DFT results

According to DFT (r2SCAN), BiNd₂O (P4/nmm) has an electron-phonon resistivity at 300 K of 47.1 micro-ohm cm. At the DFT (r2SCAN) level, Pt₃Re₄ (P-3m1) shows an electron-phonon resistivity at 300 K of 30.1 micro-ohm cm. According to DFT (r2SCAN), AuCdPd₂ (P4/mmm) has an electron-phonon resistivity at 300 K of 2.7 micro-ohm cm. At the DFT (r2SCAN) level, Ag₅Au₂C₂Ti₃ (P-3m1) shows an electron-phonon resistivity at 300 K of 10.7 micro-ohm cm. At the DFT (r2SCAN) level, Sc6ZrN7 (C2/m) shows an electron-phonon resistivity at 300 K of 13.8 micro-ohm cm. At the DFT (r2SCAN) level, LiAu4 (I4/m) shows an electron-phonon resistivity at 300 K of 6.6 micro-ohm cm. At the DFT (r2SCAN) level, Cu₃InS₄ (I-42m) shows an electron-phonon resistivity at 300 K of 28.7 micro-ohm cm. According to DFT (r2SCAN), BBeTi (P6₃/mmc) has an electron-phonon resistivity at 300 K of 14.0 micro-ohm cm.